Computed values

Within optB88-vdW, TiCrIrZn [F-43m] (-1% uniaxial strain along [001]) is found to have a magnetic moment of 0.73 μB per atom.